1. IrYP2 in I-4m2, #119, using the YNiP2 cell parameters: r2SCAN meta-GGA lowest q = 0 optical phonon frequency ν_opt (minus sign if imaginary) 137.4 cm^-1
2. MoRb2Cl4Br2 in I4/mmm, #139: HSE06 hybrid DFT lowest q = 0 optical phonon frequency ν_opt (minus sign if imaginary) -26.59 cm^-1